PBEsol on HSE06 geometries predicts that the arsenic–vacancy pair (AsGe–VGe) in α-germanium (at the measured lattice, charge 0, spin 1/2, about Cs symmetry, nucleus: Ge with 4 Ge at 2.44 to 2.47 Å, 4.19 Å from the atom with the most spin, mean of 2 alike) (remark: probably depends on the cell's size; sensitive to the k-mesh; rough, as it's sensitive to the k-mesh; the isotropic part lacks core polarization) has a ⁷³Ge Fermi contact hyperfine interaction of -6.14 MHz and an anisotropic ⁷³Ge hyperfine coupling constant b (A∥ = a + 2b) of -1.93 MHz.

LAK on r2SCAN geometries predicts that an H atom (neighbours Zn at 1.80 Å (which has 3 O), In at 1.92 Å (4 O), Zn at 2.15 Å (4 O); nearest O at 2.60 and 2.73 Å) at an O vacancy holding one H (charge -1; as H on metal; the missing O was bonded to 2 In and 2 Zn; nearest metals Zn at 1.8 Å, In at 1.8 Å, Zn at 2.3 Å, In at 2.3 Å and Zn at 3.3 Å) in amorphous In-Zn oxide (In:Zn = 2:1) (remark: such values missed their lab check, which had only other elements; a learned potential made the glass; the structure isn't a minimum in HSE06; it may ionize in a larger cell; metals trap two of the electrons, and in HSE06 such forms are almost never as stable as charge +1) has a nuclear quadrupole coupling constant C_Q of ²H of 0.050 MHz and an asymmetry ηQ of the quadrupole coupling tensor of 0.44.

HISS gives a Si dangling bond back-bonded to two O atoms and one Si atom near the SiO2/Si0.75Ge0.25(110) interface (Si0.75Ge0.25 strained to Si) (1.4 Å into the amorphous SiO2 from interface 1, total charge 0, reaction: Si• + H2S → Si-SH + H) (remark: one path at one site in one model; the bonds that change differ from those named; the released atom ends up bonded, not free; an end point may not be fully relaxed; the path dips below its start; not checked against measurements) a reaction energy of -1.37 eV.

detailed balance with unit sticking on r2SCAN+rVV10//rev-vdW-DF2 gives CH3Br* on tetragonal MoSi2(110) (Mo/Si termination) (remark: the same calculation in rev-vdW-DF2 missed its lab check on binding energies) a desorption rate constant at 200 °C, log10(k/s⁻¹) of 6.5, a desorption rate constant at 300 °C, log10(k/s⁻¹) of 8.0 and a desorption rate constant at 400 °C, log10(k/s⁻¹) of 8.9.

rev-vdW-DF2 gives breakdown of CHCCHCH2CHC already adsorbed on platinum (111) into CCHCH2CHC* and CH* (remark: the saddle has no imaginary mode on a rigid slab) a stretched C–C distance of the dissociating bond in the transition state of 1.90 Å, a Bader charge on the adsorbate in the transition state (net) of -0.39 e and an E_ZPE(TS) − E_ZPE(IS) of -0.06 eV.

HSE06 ΔSCF on r2SCAN+rVV10 geometries predicts that an S atom (in C6H17HfN2S; bonded to H and Hf; accepting an H bond from O) of the adsorbed product of the step O-Hf(NEtMe)3* + H2S → O-Hf(NEtMe)2(SH)* + HNEtMe (earlier: Hf(NEtMe)4 binds at O-H and loses NEtMe as HNEtMe) on (101)-oriented α-cristobalite SiO2 with a single-silanol surface concentration of 4.9 × 10¹⁴ cm⁻² (adsorbate coverage of 0.61 per nm²) (remark: not checked against measurements; the product may have lower forms) has an EB(S 2p3/2) − EB(S 2p3/2 of S bonded to 2 H in gas-phase H2S) of -2.66 eV.

RPBE gives As migration by the vacancy mechanism in theta-TaN [P-6m2] (path: the lowest for long-range travel within one plane, on N's site, paired with a vacancy of N) (remark: a doubtful electronic state; not checked against measurements) a migration energy ΔEm of 4.67 eV.

B3LYP-D4/C-PCM with no outer waters predicts that the aqueous [Rh(NH3)3(H2O)3]³⁺ ion (octahedral coordination, spin singlet) has an internuclear distance between the most positively charged H and the O bonded to it of 0.974 Å, a zero-point vibrational energy of 521.9 kJ mol⁻¹ and a co-ordination number of the rhodium centre of 6.

HSE06 ΔSCF on r2SCAN geometries predicts that a scandium atom occupying an yttrium lattice site (ScY) in bixbyite yttrium sesquioxide (charge 0, on the Y site with 6 O at 2.28 Å, atom: Y with 6 O at 2.24 to 2.34 Å, 4.0 Å from the defect) (remark: such values missed their lab check, which had only other elements) has an yttrium 3d core-electron binding energy minus its value at the same site in the defect-free lattice of 0.01 eV and an Y 3d core-level shift with respect to the site-averaged pristine bulk value of -0.01 eV.

r2SCAN+rVV10 gives an antiparallel bilayer of GaSe-type AlS in AbbA BaaB stacking (sites lettered from the bottom, anions in capitals) (remark: not checked against measurements) an E_VBM relative to the top-surface vacuum level, at k = Γ + 0.27(K − Γ) of -6.226 eV, a layer 1 character of the valence-band maximum (bottom layer = 1) of 50 %, a layer 2 character of the valence-band maximum (bottom layer = 1) of 50 %, an energy of the conduction band bottom at M with the top-side vacuum level set to zero of -4.146 eV, a contribution of layer 1 from the bottom to the conduction band minimum of 50 % and a contribution of layer 2 from the bottom to the conduction band minimum of 50 %.

LAK with a full core hole on r2SCAN geometries predicts that an O atom (neighbours Ga at 1.83 Å (which has 4 O), Zn at 1.92 Å (4 O), In at 2.07 Å (5 O)) in amorphous In-Ga-Zn oxide (In:Ga:Zn = 2:2:1) (defect-free, quenched sample 7, 1 eV broadening, energy scale calibrated to ZnO's measured peak) (remark: not checked against measurements; a learned potential made the glass) has a cross section at the 1st of 2 maxima in the O K-edge NEXAFS spectrum of 0.99 Mb and a σ_peak (O K-edge, 2nd of 2 peaks) of 0.47 Mb.

HSE06 predicts that substitutional Cl on the O site in amorphous In-Zn-O (In:Zn = 1:2) (O site originally coordinated by two Zn at 1.96 and 2.03 Å and two In at 2.06 and 2.46 Å) (remark: a learned potential made the glass; not checked against measurements; one site in one model; includes a lasting rearrangement of the glass) has a Fermi level, counted upwards from the conduction band minimum, at which the ion takes two electrons and parts into a neutral O vacancy and a distant ion (charge +1) of 0.56 eV.

r2SCAN on PBEsol geometries gives an interstitial fluorine atom at a ⟨100⟩-type edge dislocation in elemental tantalum [Im-3m, No. 229] (b = ⟨100⟩, line direction ⟨011⟩, slip plane (011), defect spacing of 9.3 Å along the line) (remark: this method missed its lab check) a segregation energy to the dislocation, sign chosen so that positive means attraction of 1.66 eV.

harmonic transition-state theory on rev-vdW-DF2 gives *(CH3)2NNH2 → *CH3N(CH2)NH2 + *H on PF3*-precovered Ru(0001), 2.9 PF3* nm⁻² (periodic surface cell of 1.02 square nanometres) (remark: this method missed its lab check on clean surfaces' barriers; may be too fast, as any rise to the separated fragments isn't counted) a log10 of the forward rate constant in s⁻¹ at 200 °C of 6.7, a log10 of the forward rate constant in s⁻¹ at 300 °C of 7.7 and a log10 of the forward rate constant in s⁻¹ at 400 °C of 8.5.

HSE06 predicts that a gold atom occupying an aluminum lattice site (AuAl) in alpha-aluminum(III) oxide [R-3c, No. 167] (charge -1, spin 1/2, about C1 symmetry, nucleus: O with 3 Al at 1.82 to 1.96 Å and 1 Au at 2.26 Å, 2.26 Å from the atom with the most spin) has a PAW-sphere p spin population of the atom of 0.088 electrons.

binary-encounter-Bethe (BEB) theory on Hartree-Fock orbitals with an ωB97M-V threshold predicts that gaseous P(vinyl) (name: vinylphosphorus) (remark: this method missed its lab check) has a maximum total ionisation cross section by electron impact of 8.51 Å².

DD-r2SCAN predicts that a silver atom occupying an indium lattice site (AgIn) in bixbyite diindium trioxide (global-minimum configuration found for each charge state) (remark: not checked against measurements) has a trap level Et − Ev (0/1−) of 2.30 eV, a pressure coefficient of ε(0/-1) − EV of 19 meV/GPa and a pressure coefficient of EC − ε(0/-1) of 17 meV/GPa.

r2SCAN predicts that wurtzite Al0.75Sc0.25N with Si on 6.25% of the cation sites and compensating vacancies on 2.08% of the cation sites ((0001) film at +2% biaxial strain, one quasi-random Al32Sc12Si3N48 cell, uniform polarization reversal through the layered hexagonal structure) (remark: the same calculation in r2SCAN+rVV10 missed its lab check; real films switch at far lower fields) has an intrinsic coercive field from the maximum slope of the switching path, forward of 19.5 MV/cm and an Ec,int from the path's maximum slope, backward direction of 20.4 MV/cm.

rev-vdW-DF2 predicts that the band of the O-H stretch of weakly hydrogen-bonded OH bonded to Al and Mo (one mode per cell) at the reacting site after the step O-H* + MoO2Cl2 → O-MoO2Cl* + HCl on (10-10) face of AlN whose topmost Al atoms each carry one OH and whose topmost N atoms each carry one H (slab model with a cell area of 0.9 nm²) (remark: not checked against measurements; the product may have lower forms) has an IR intensity per cell from the dynamic dipole normal to the surface of 4.5 km/mol.

DD-RSH-CAM predicts that a carbon atom occupying a lanthanum lattice site (CLa) in rhombohedral perovskite lanthanum aluminium oxide (remark: r2SCAN misplaces the host's 4f levels; the host's gap may be too wide; this method missed its lab check) has a trap level Et − Ev (1+/1−) of 4.09 eV, a trap depth Ec − Et (1+/1−) of 2.33 eV, a trap level Et − Ev (1−/2−) of 5.31 eV and a trap depth Ec − Et (1−/2−) of 1.10 eV.

LAK ΔSCF on r2SCAN geometries predicts that an In atom (with a share of the trapped electrons; neighbours O at 2.14, 2.20, 2.20 and 2.25 Å; nearest metal In at 3.13 Å; 1.84 Å from the defect) at an O vacancy (charge 0; the missing O was bonded to 4 In; nearest metals In at 1.8 Å, In at 1.9 Å, In at 2.4 Å, In at 2.5 Å and Ga at 3.5 Å) in amorphous In-Ga-O with In:Ga = 2:1 (remark: not checked against measurements; a learned potential made the glass) has an In 3d chemical shift in binding energy, referenced to the average of all In sites in the defect-free film of -0.47 eV.

r2SCAN+rVV10 predicts that polar orthorhombic (Pca21) Hf0.75Zr0.25O2 with Gd on 6.25% of the cation sites and compensating vacancies on 1.56% of the O sites (zero external stress, random alloy modelled by one Hf23Zr7Gd2O63 SQS) (remark: not checked against measurements) has a Hill-averaged bulk modulus of 214 GPa and a VRH shear modulus of 107 GPa.

HSE06 gives an iridium atom occupying an aluminum lattice site (IrAl) in InAlP2 [P-4m2, No. 115] (remark: a lower state may be missing) a full width at half maximum of the emission band at room temperature for hole capture at charge -1 of 0.25 eV.

r2SCAN gives calcium-vacancy-assisted migration of calcium-site cadmium in calcium difluoride [Fm-3m, No. 225] (path: the lowest for long-range travel, charge -2) (remark: not checked against measurements) a migration energy ΔEm of 2.15 eV.

harmonic transition-state theory on r2SCAN+rVV10//rev-vdW-DF2 predicts that the reaction Al(N(CH3)2)I2* → AlI2* + N(CH3)2* on Al-terminated D023-ZrAl3(110) (remark: the same calculation in rev-vdW-DF2 missed its lab check on barriers) has a log10 of the forward rate constant in s⁻¹ at 200 °C of 5.9, a log10 of the forward rate constant in s⁻¹ at 300 °C of 7.2, a log10 of the forward rate constant in s⁻¹ at 400 °C of 8.1, a log10 of the reverse rate coefficient in s⁻¹ per surface site at 300 °C, for unit coverages of the reacting species of 5.5 and a log10 of the reaction probability per gas-surface collision at 300 °C of 0.0.

LAK on r2SCAN geometries gives an In atom (bonded to 5 O; to 6 O without the defect; 3.60 Å from the defect) at interstitial H (charge -1; as a hydroxyl; nearest metals In at 2.4 Å, Zn at 2.5 Å, In at 2.7 Å, In at 2.9 Å and In at 2.9 Å) in amorphous In-Zn-O with In:Zn = 5:1 (remark: such values missed their lab check, which had only other elements; a learned potential made the glass; it may ionize in a larger cell; metals trap two of the electrons, and in HSE06 such forms are almost never as stable as charge +1; the sign means little, as η is near 1) a ¹¹⁵In NQCC (C_Q) of 88 MHz.

r2SCAN+rVV10 with HSE06 band edges gives interstitial iron (Fe_i) in α-dibismuth tritelluride (remark: a lower state may be missing; spin-orbit coupling matters here, and is left out; less sure for a partly filled d or f shell; a charge may not be stable; this method missed its lab check) a trap level Et − Ev (3+/2+) of 0.19 eV and a trap depth Ec − Et (3+/2+) of 0.65 eV.

r2SCAN gives a Ga atom (bonded to 4 O; to 5 O without the defect; 3.43 Å from the defect) at an O vacancy holding one H (charge -1; as H on metal; the missing O was bonded to 1 Ga and 2 Zn; nearest metals Zn at 1.3 Å, Zn at 2.0 Å, Ga at 2.7 Å, Ga at 3.2 Å and Ga at 3.4 Å) in amorphous Ga-Zn-O with Ga:Zn = 1:2 (remark: not checked against measurements; a learned potential made the glass; metals trap two of the electrons, and in HSE06 such forms are almost never as stable as charge +1; without the cell's charged background, about 0.2 eV higher per unit of positive charge; with the core hole its sign may differ) an initial-state contribution to the Ga 1s binding energy shift from the average over Ga atoms in the defect-free film of -0.07 eV and an initial-state Ga 1s core-level shift (CLS) from the same atom's binding energy in the pristine structure of -0.13 eV.

PBEsol ΔSCF on r2SCAN+rVV10 geometries predicts that a C atom (in CH3; bonded to 3 H, and to Si of the surface) of reacted AlMe2(OiPr) (split into C4H10AlO (on Ge and Si) and CH3 (on Si)) on adsorbate-free (100) surface of Si0.5Ge0.5 with p(2×2)-ordered tilted dimers (adsorbate coverage of 0.82 per nm²) (remark: its lab check passed, but had no case like this; one random arrangement of the alloy; other products may be lower) has a C 1s BE (vs. E_vac of the adsorbate-free surface, one-point calibration to experiment) of 288.92 eV.

r2SCAN+rVV10 on rev-vdW-DF2 geometries gives an ordered monolayer of the alcohol C18H38O (R-OH → RO* + ½ H2, R = octadecyl) on pristine Co(0001) (4.76 molecules/nm², 1 per cell) (remark: this kind of calculation missed its lab check; such changes were mostly too negative) a work function difference (coated minus uncoated) of -2.11 eV.

B3LYP-D4/C-PCM with no outer waters gives the aqueous species Sn(C2O4)(OH)3(H2O)⁻ (distorted octahedral, singlet, ligand bound by 2 carboxyl O; ligand, in any protonation state: oxalate) a bond distance from tin to the nearest carboxyl oxygen of the ligand of 2.131 Å, a longest Sn–O(carboxyl) bond length of 2.139 Å, a shortest Sn–OH bond length of 2.018 Å, a largest Sn–O(hydroxido) bond distance of 2.025 Å and a length of the Sn–O(aqua) bond of 2.321 Å.

RPBE on rescaled r2SCAN geometries gives the Mn_Cu–Cl_Cu defect pair in copper [Fm-3m, No. 225] (108-site supercell, pair separation 2.45 Å, lattice-site separation 2.53 Å, 4 common host neighbors) (remark: the same calculation in r2SCAN missed its lab check on indium's pairs in Cu and Ag) a binding energy of the complex (positive if association is favoured) of 0.069 eV.